Computed values

r2SCAN+rVV10 run on individual In atom on free-standing graphene with a pore-6 defect (six atoms of one ring removed) and 6 O substitutionals on the rim sites (remark: this method missed its lab check) finished: adsorption energy at the most stable site, relative to the isolated atom (positive = bound) = 1.21 eV, energy at the penetration transition state, referenced to the free atom = -1.20 eV, formation energy at the most stable site, referenced to bulk In = 1.44 eV, energy relative to bulk In at the transition state for passing through = 1.44 eV, relative energy of the deepest site (zero: adatom on pristine sheet) = -0.27 eV, energy difference between the penetration transition state and an adatom on the pristine sheet, positive if the transition state is higher = -0.26 eV
optB88-vdW//rev-vdW-DF2 run on dissociation of adsorbed N2H4 into adsorbed NH2NH and H on the Ir(111) surface precovered with 1.9 MeCp ligands per nm², 1.61 nm² cell (remark: the same calculation in rev-vdW-DF2 missed its lab check on clean surfaces' barriers; the clean surface's cell may differ in width) finished: transition-state energy relative to that on the clean surface, both referenced to the gas phase = 0.47 eV
HSE06 ΔSCF on r2SCAN geometries run on 2H-MoS2 in P63/mmc, P on S's site next to a vacancy of S, 2H polytype, at the measured lattice, charge -1, atom: S with 3 Mo at 2.36 to 2.37 Å, 3.2 Å from the defect (remark: such values missed their lab check, which had only other elements) finished: S 2p binding energy shift with respect to the pristine bulk = -0.52 eV
r2SCAN+rVV10 run on 5-layer stack of WS2 in AbA CaC AbA BaB AbA stacking, sites lettered from the bottom, anions in capitals (remark: not checked against measurements) finished: theoretical E_g = 1.2 eV
HSE run on H_i point defect near the interface of a-HfO2 on a-InGaZn4O7, 1.6 Å into the amorphous InGaZn4O7 from interface 2, bonded to 1 O at charge +1, bonded to 1 Hf + 2 Zn at charge -1 (remark: one site in one model) finished: integrated spin density in charge state +1 = 0.00 μ_B, minimum bond length at the H atom (H–O bond), charge state +1 = 0.985 Å, IAO-based partial atomic charge on H at total charge +1 = 0.35 e
r2SCAN-D4/SMD//B3LYP-D4 run on aqueous cleavage of the Hf-O bond of Hf(OH)3-OTi(OH)3 (a cluster model of doped or mixed HfO2) by HCl, 3 further explicit waters, etchant at 1 mol/L, its parts already together, a path on which the metal first binds the new group (remark: this method missed its lab check; includes the metal's uptake of water; the metal may hold too few waters; forms with a further bridge, which can be much lower, were left out) finished: product-complex free energy at 25 °C, referenced to the free reactants = -31.4 kJ mol⁻¹
scalar-relativistic r2SCAN run on an isolated pair of neutral La and Pt atoms, lowest electronic state found finished: highest occupied orbital eigenvalue ε_H at 1.5 Å = -2.41 eV, highest occupied orbital eigenvalue ε_H at 1.6 Å = -2.89 eV, highest occupied orbital eigenvalue ε_H at 1.8 Å = -2.96 eV, highest occupied orbital eigenvalue ε_H at 2 Å = -3.06 eV, highest occupied orbital eigenvalue ε_H at 2.2 Å = -3.21 eV
r²SCAN run on α-aluminum oxide, Br hopping between interstitial positions, path: the lowest for long-range travel, charge +1 (remark: a rival form or path lies close; not checked against measurements) finished: migration volume (positive if pressure raises the barrier) = -1.0 Å3, ∂E_m/∂ε_biax in the (001) plane, tensile strain positive = 222 meV/%, smallest signed change in migration barrier per unit tensile strain over all orientations, uniaxial stress along [100] = 1 meV/%, (∂E_m/∂ε)_max over orientations, uniaxial stress along [100], tension positive = 224 meV/%
rev-vdW-DF2 run on surface reaction HF* + O* → OH* + F* on the W(110) surface (remark: not checked against measurements) finished: reaction energy at infinite separation of the adsorbed species = -0.33 eV
LAK on r2SCAN geometries run on amorphous 3:1:2 indium-gallium-zinc oxide, In atom (bonded to 5 O; to 6 O without the defect; 3.79 Å from the defect) at an O vacancy holding two H (charge +2; as one H on metal and a hydroxyl; the missing O was bonded to 1 In, 1 Ga and 2 Zn; nearest metals Zn at 1.7 Å, Ga at 2.0 Å, Zn at 2.1 Å, In at 3.0 Å and Ga at 3.4 Å) (remark: such values missed their lab check, which had only other elements; a learned potential made the glass; includes a lasting rearrangement of the glass; the sign means little, as η is near 1) finished: quadrupole coupling constant C_Q of ¹¹⁵In = 194 MHz
scalar-relativistic MP2 run on an isolated pair of neutral Zn and Tl atoms, lowest electronic state found, relative to the separate atoms (remark: not checked against measurements; lacks spin-orbit coupling, which matters here) finished: E_int at R = 1.8 Å = 6.137 eV, E_int at R = 2 Å = 2.546 eV, E_int at R = 2.2 Å = 0.944 eV, E_int at R = 2.4 Å = 0.212 eV, E_int at R = 2.6 Å = -0.117 eV
r2SCAN-D4/SMD//B3LYP-D4 run on hydrolysis of the Si–Br bond of SiH3-Br in water, 3 further explicit waters, in pure water, associative path (remark: this method missed its lab check; the change with temperature is unreliable; rough, as its top isn't a saddle) finished: log10 of the pseudo-first-order Eyring rate constant per bond in s⁻¹ at 80 °C in pure water = 9.0, log10 of the pseudo-first-order Eyring rate constant per bond in s⁻¹ at 160 °C in pure water = 8.7
PBEsol ΔSCF on r2SCAN+rVV10 geometries run on surface-hydroxylated m-HfO2(-111) (2.3 OH_t and 2.3 OH_br per nm²), C atom (in C2H7N, which has no bond to the surface; bonded to 3 H and N; one of 2 alike) of reacted Zr(NMe2)4 (split into C6H18N3Zr (on Hf and O) and C2H7N (with H from the slab, with no bond to the surface)), coverage 0.76 per nm² (remark: not checked against measurements; other products may be lower) finished: C 1s binding energy shift with respect to C bound to 3 H and one N in gas-phase TDMAZr = -0.24 eV
r²SCAN run on ScN in Fm-3m, coherent twin boundary through the cations on (111) (remark: not checked against measurements) finished: fault energy per unit area = 957 mJ/m²
rev-vdW-DF2 run on Al(N(CH3)2)Br2(ads) on Al3Ta(110) with outermost Al layer (remark: this method missed its lab check) finished: E_ad (negative = bound) = -2.83 eV, ΔE_form, energy zero set by solid Al and HBr, CH4, NH3 and H2 gases = -3.35 eV
DFT-LDA run on polar orthorhombic (Pca21) Hf0.5Zr0.5O2 with Gd on 12.5% of the cation sites, Ge on 6.25% of the cation sites and compensating vacancies on 3.12% of the O sites, stress-free, one quasi-random Hf13Zr13Gd4Ge2O62 cell, single domain, axis 1 the long one and 3 along the polarization as counted from fluorite (remark: not checked against measurements) finished: 33 component of the piezoelectric stress tensor e = -0.70 C/m2, 31 component of the piezoelectric stress tensor e = 0.40 C/m2, 32 component of the piezoelectric stress tensor e = -0.56 C/m2, 15 component of the piezoelectric stress tensor e = 0.54 C/m2, 24 component of the piezoelectric stress tensor e = 1.04 C/m2